First-principles data

α-cristobalite SiO2(101) surface with a single-silanol density of 4.9 nm⁻², reaction O-SiMe3* + GaMe3 → O-GaMe2* + SiMe4 (inhibitor's displacement; following O-H* + SiMe3(NMe2) → O-SiMe3* + HNMe2; the grafted Si is bonded to one O of the surface), slab model with a 1.63 nm² lateral cell by r2SCAN+rVV10 => zero-point correction to the activation barrier (from the adsorbed state) -0.01 eV, zero-point correction to the transition-state energy (relative to the separated reactants) 0.00 eV, zero-point correction to the adsorption energy before reaction 0.01 eV, zero-point correction to the reaction energy (from the separated reactants to the separated products) 0.02 eV
H-terminated Si(110), reaction GeH2(g) + H* → GeH3* (insertion in a surface bond) at a surface Si atom, slab model with a 1.25 nm² lateral cell by r2SCAN+rVV10 => zero-point correction to the activation barrier (from the adsorbed state) -0.03 eV, zero-point correction to the transition-state energy (relative to the separated reactants) 0.06 eV, zero-point correction to the adsorption energy before reaction 0.09 eV, zero-point correction to the reaction energy (from the separated reactants to the product) 0.14 eV